Simulation summary

PBEsol run on Sc3Pd2Al3Si in P-62m, #189 finished: elastic stiffness coefficient c33 = 146.6 GPa, elastic stiffness coefficient c44 = 68.65 GPa, ν (Hill average) = 0.273, longitudinal acoustic velocity (polycrystalline average) = 6.220 km s⁻¹, S-wave velocity of the polycrystalline material = 3.478 km s⁻¹, elastic-constant Debye temperature TD = 446.4 K
LDA run on Sc2As in P4/nmm, #129 finished: elastic stiffness coefficient c33 = 235.3 GPa, elastic stiffness coefficient c44 = 63.28 GPa, ν (Hill average) = 0.230, longitudinal acoustic velocity (polycrystalline average) = 6.168 km s⁻¹, S-wave velocity of the polycrystalline material = 3.653 km s⁻¹, elastic-constant Debye temperature TD = 454.9 K
PBEsol run on Rb2BaSrI6 in R3 finished: elastic stiffness coefficient c33 = 13.14 GPa, elastic stiffness coefficient c44 = 4.77 GPa, frequency of the highest optical mode at Γ in the computed cell = 120.1 cm-1, ν (Hill average) = 0.377, longitudinal acoustic velocity (polycrystalline average) = 2.172 km s⁻¹, S-wave velocity of the polycrystalline material = 0.967 km s⁻¹
PBEsol run on InGaO3 II finished: elastic stiffness coefficient c33 = 278.3 GPa, elastic stiffness coefficient c44 = 92.47 GPa, ν (Hill average) = 0.320, longitudinal acoustic velocity (polycrystalline average) = 6.568 km s⁻¹, S-wave velocity of the polycrystalline material = 3.381 km s⁻¹, elastic-constant Debye temperature TD = 498.3 K
vdW-DF2 run on InAlMo2O8 in P-3m1 finished: elastic stiffness coefficient c33 = 40.97 GPa, elastic stiffness coefficient c44 = 23.46 GPa, ν (Hill average) = 0.326, longitudinal acoustic velocity (polycrystalline average) = 4.409 km s⁻¹, S-wave velocity of the polycrystalline material = 2.240 km s⁻¹, elastic-constant Debye temperature TD = 288.7 K
PBEsol run on W2RhC in P6_3/mmc, #194 finished: elastic stiffness coefficient c33 = 527.0 GPa, elastic stiffness coefficient c44 = 125.3 GPa, ν (Hill average) = 0.313, longitudinal acoustic velocity (polycrystalline average) = 5.598 km s⁻¹, S-wave velocity of the polycrystalline material = 2.920 km s⁻¹, elastic-constant Debye temperature TD = 415.5 K
PBEsol run on Mg2HfZn6 in P6/mmm, #191 finished: elastic stiffness coefficient c33 = 125.0 GPa, elastic stiffness coefficient c44 = 31.42 GPa, ν (Hill average) = 0.288, longitudinal acoustic velocity (polycrystalline average) = 4.408 km s⁻¹, S-wave velocity of the polycrystalline material = 2.407 km s⁻¹, elastic-constant Debye temperature TD = 316.1 K
PBEsol run on Ta2W2CN3 in P3m1, #156 finished: elastic stiffness coefficient c33 = 812.9 GPa, elastic stiffness coefficient c44 = 203.7 GPa, ν (Hill average) = 0.247, longitudinal acoustic velocity (polycrystalline average) = 6.636 km s⁻¹, S-wave velocity of the polycrystalline material = 3.846 km s⁻¹, elastic-constant Debye temperature TD = 581.6 K
PBEsol run on BaCuSn in P63/mmc finished: elastic stiffness coefficient c33 = 61.44 GPa, elastic stiffness coefficient c44 = 19.60 GPa, direction-averaged ωp = 4.246 eV, Drude plasma frequency for light polarized in the basal plane = 5.044 eV, unscreened plasma frequency along c = 1.787 eV, orientationally averaged ρλ figure of merit = 15.38 10⁻¹⁶ Ω m²
PBEsol run on TaNi6Si4 in P-6m2, #187 finished: elastic stiffness coefficient c33 = 334.9 GPa, elastic stiffness coefficient c44 = 108.2 GPa, ν (Hill average) = 0.328, longitudinal acoustic velocity (polycrystalline average) = 6.308 km s⁻¹, S-wave velocity of the polycrystalline material = 3.192 km s⁻¹, elastic-constant Debye temperature TD = 469.8 K
PBEsol run on CdSiAs2 in P-4m2, #115 finished: elastic stiffness coefficient c33 = 104.7 GPa, elastic stiffness coefficient c44 = 35.54 GPa, ν (Hill average) = 0.329, longitudinal acoustic velocity (polycrystalline average) = 4.432 km s⁻¹, S-wave velocity of the polycrystalline material = 2.237 km s⁻¹, elastic-constant Debye temperature TD = 259.3 K
HSE06 run on CuYGe in P6_3mc, #186 finished: elastic stiffness coefficient c33 = 81.67 GPa, elastic stiffness coefficient c44 = 71.89 GPa, ν (Hill average) = 0.231, longitudinal acoustic velocity (polycrystalline average) = 4.963 km s⁻¹, S-wave velocity of the polycrystalline material = 2.936 km s⁻¹, elastic-constant Debye temperature TD = 362.5 K
PBEsol run on Ca2AuCuP2 in P-6m2, #187 finished: elastic stiffness coefficient c33 = 88.54 GPa, elastic stiffness coefficient c44 = 36.81 GPa, ν (Hill average) = 0.269, longitudinal acoustic velocity (polycrystalline average) = 4.847 km s⁻¹, S-wave velocity of the polycrystalline material = 2.725 km s⁻¹, elastic-constant Debye temperature TD = 337.3 K
PBEsol run on Ag2ZnPbTe4 in I-42m, #121 finished: elastic stiffness coefficient c33 = 52.96 GPa, elastic stiffness coefficient c44 = 17.48 GPa, ν (Hill average) = 0.381, longitudinal acoustic velocity (polycrystalline average) = 3.051 km s⁻¹, S-wave velocity of the polycrystalline material = 1.339 km s⁻¹, elastic-constant Debye temperature TD = 141.8 K
HSE06 run on Sc2HfIr2 in P-3m1 finished: elastic stiffness coefficient c33 = 172.8 GPa, elastic stiffness coefficient c44 = 72.10 GPa, ν (Hill average) = 0.327, longitudinal acoustic velocity (polycrystalline average) = 4.453 km s⁻¹, S-wave velocity of the polycrystalline material = 2.256 km s⁻¹, elastic-constant Debye temperature TD = 278.8 K
PBEsol run on Li2TlGaS4 in I-4, #82 finished: elastic stiffness coefficient c33 = 58.69 GPa, elastic stiffness coefficient c44 = 26.53 GPa, ν (Hill average) = 0.313, longitudinal acoustic velocity (polycrystalline average) = 3.988 km s⁻¹, S-wave velocity of the polycrystalline material = 2.080 km s⁻¹, elastic-constant Debye temperature TD = 249.3 K